DFT results

Within r2SCAN+rVV10, La3As2Se (space group Immm) is found to have a colour CIELAB (L*) of 62, a colour CIELAB (a*) of -2, a colour CIELAB (b*) of 2 and a colour CIELAB (C*) of 3.
GdOs2 (space group P63/mmc) was studied in r2SCAN meta-GGA, where its colour CIELAB (L*) equals 82, its colour CIELAB (a*) equals 2, its colour CIELAB (b*) equals 3 and its colour CIELAB (C*) equals 4.
Within r2SCAN meta-GGA, Ca3Co4Si4 (space group I-43m) is found to have a colour CIELAB (L*) of 72, a colour CIELAB (a*) of 1, a colour CIELAB (b*) of 4 and a colour CIELAB (C*) of 4.
Within r2SCAN meta-GGA, ScPt2Al4 (space group Pnma) is found to have a colour CIELAB (L*) of 77, a colour CIELAB (a*) of 2, a colour CIELAB (b*) of 2 and a colour CIELAB (C*) of 3.
ScHf2Al6 (space group P6/mmm) was studied in r2SCAN meta-GGA, where its colour CIELAB (L*) equals 75, its colour CIELAB (a*) equals 3, its colour CIELAB (b*) equals -4 and its colour CIELAB (C*) equals 5.
Y2Pd3Zn (space group P6_3/mmc) was studied in r2SCAN meta-GGA, where its colour CIELAB (L*) equals 79, its colour CIELAB (a*) equals 0.00, its colour CIELAB (b*) equals 3 and its colour CIELAB (C*) equals 3.
Within r2SCAN meta-GGA, Ru2Rh (space group Cmcm) is found to have a colour CIELAB (L*) of 88, a colour CIELAB (a*) of -1, a colour CIELAB (b*) of -1 and a colour CIELAB (C*) of 2.
PdPtZn (space group Pm) was studied in r2SCAN meta-GGA, where its colour CIELAB (L*) equals 83, its colour CIELAB (a*) equals 1, its colour CIELAB (b*) equals 5 and its colour CIELAB (C*) equals 5.
Within r2SCAN meta-GGA, Ca3Cu4Si4 (space group Immm) is found to have a colour CIELAB (L*) of 75, a colour CIELAB (a*) of 2, a colour CIELAB (b*) of 5 and a colour CIELAB (C*) of 6.
Sc5PtAg4 (space group P4/mmm) was studied in r2SCAN meta-GGA, where its colour CIELAB (L*) equals 67, its colour CIELAB (a*) equals 10, its colour CIELAB (b*) equals 5 and its colour CIELAB (C*) equals 11.
YMo6Te8 (space group R-3) was studied in r2SCAN+rVV10, where its colour CIELAB (L*) equals 73, its colour CIELAB (a*) equals -2, its colour CIELAB (b*) equals 0.00 and its colour CIELAB (C*) equals 2.
Ba2CuAu6Ga (space group R-3m) was studied in r2SCAN meta-GGA, where its colour CIELAB (L*) equals 79, its colour CIELAB (a*) equals -6, its colour CIELAB (b*) equals 7 and its colour CIELAB (C*) equals 9.
Within r2SCAN meta-GGA, HfWMn2 (space group Fm-3m) is found to have a colour CIELAB (L*) of 83, a colour CIELAB (a*) of -2, a colour CIELAB (b*) of 0.00 and a colour CIELAB (C*) of 2.
ordered Hf0.5Zr0.5Zn (space group P4/mmm) was studied in r2SCAN meta-GGA, where its colour CIELAB (L*) equals 80, its colour CIELAB (a*) equals -2, its colour CIELAB (b*) equals 1 and its colour CIELAB (C*) equals 2.
Within r2SCAN meta-GGA, Sr2Ni3Ge2 (space group Pmma) is found to have a colour CIELAB (L*) of 76, a colour CIELAB (a*) of -1, a colour CIELAB (b*) of 3 and a colour CIELAB (C*) of 3.
Within r2SCAN meta-GGA, HfNb2Mo2 (space group Cmcm) is found to have a colour CIELAB (L*) of 80, a colour CIELAB (a*) of 1, a colour CIELAB (b*) of 4 and a colour CIELAB (C*) of 4.
SrMg4AgZn2 (space group R-3m) was studied in r2SCAN meta-GGA, where its colour CIELAB (L*) equals 89, its colour CIELAB (a*) equals 1, its colour CIELAB (b*) equals 1 and its colour CIELAB (C*) equals 1.
In8SnBi2 (space group Immm) was studied in r2SCAN meta-GGA, where its colour CIELAB (L*) equals 92, its colour CIELAB (a*) equals 1, its colour CIELAB (b*) equals 0.00 and its colour CIELAB (C*) equals 1.
Within r2SCAN meta-GGA, PdSe2 (space group C2/m) is found to have a colour CIELAB (L*) of 79, a colour CIELAB (a*) of -3, a colour CIELAB (b*) of 5 and a colour CIELAB (C*) of 5.
Sr6RhPd (space group C2/m) was studied in r2SCAN+rVV10, where its colour CIELAB (L*) equals 80, its colour CIELAB (a*) equals -2, its colour CIELAB (b*) equals 14 and its colour CIELAB (C*) equals 15.
Within r2SCAN meta-GGA, CaMg9Au2 (space group I41/amd) is found to have a colour CIELAB (L*) of 90, a colour CIELAB (a*) of 1, a colour CIELAB (b*) of 2 and a colour CIELAB (C*) of 2.
Cu8Sb (space group I4/mmm) was studied in r2SCAN meta-GGA, where its colour CIELAB (L*) equals 84, its colour CIELAB (a*) equals 6, its colour CIELAB (b*) equals 7 and its colour CIELAB (C*) equals 9.
Sr3Zn3Si (space group C2/m) was studied in r2SCAN meta-GGA, where its colour CIELAB (L*) equals 73, its colour CIELAB (a*) equals 4, its colour CIELAB (b*) equals 0.00 and its colour CIELAB (C*) equals 4.
Within r2SCAN meta-GGA, Sr2NiPt (space group Amm2) is found to have a colour CIELAB (L*) of 71, a colour CIELAB (a*) of 1, a colour CIELAB (b*) of -1 and a colour CIELAB (C*) of 2.
Cu6AuSn (space group P-6m2) was studied in r2SCAN meta-GGA, where its colour CIELAB (L*) equals 86, its colour CIELAB (a*) equals 4, its colour CIELAB (b*) equals 10 and its colour CIELAB (C*) equals 11.
Zr2ZnGa3 (space group Fmmm) was studied in r2SCAN meta-GGA, where its colour CIELAB (L*) equals 75, its colour CIELAB (a*) equals 0.00, its colour CIELAB (b*) equals 2 and its colour CIELAB (C*) equals 2.
SmRu2Ge2 (space group I4/mmm) was studied in r2SCAN meta-GGA, where its colour CIELAB (L*) equals 73, its colour CIELAB (a*) equals 1, its colour CIELAB (b*) equals 6 and its colour CIELAB (C*) equals 6.
Within r2SCAN meta-GGA, ordered Ba0.5Sr0.5NbO3 (space group P4/mmm) is found to have a colour CIELAB (L*) of 58, a colour CIELAB (a*) of 62, a colour CIELAB (b*) of 54 and a colour CIELAB (C*) of 82.
Within r2SCAN meta-GGA, PdCuAuIn (space group F-43m) is found to have a colour CIELAB (L*) of 83, a colour CIELAB (a*) of 0.00, a colour CIELAB (b*) of 26 and a colour CIELAB (C*) of 26.
NbPd2 (space group I4/mmm) was studied in r2SCAN meta-GGA, where its colour CIELAB (L*) equals 76, its colour CIELAB (a*) equals -1, its colour CIELAB (b*) equals -4 and its colour CIELAB (C*) equals 4.
Ti3Ru2Zn (space group P4/mmm) was studied in r2SCAN meta-GGA, where its colour CIELAB (L*) equals 79, its colour CIELAB (a*) equals 2, its colour CIELAB (b*) equals 2 and its colour CIELAB (C*) equals 3.
Within r2SCAN meta-GGA, Ti10PtSb5 (space group I422) is found to have a colour CIELAB (L*) of 71, a colour CIELAB (a*) of 6, a colour CIELAB (b*) of 0.00 and a colour CIELAB (C*) of 6.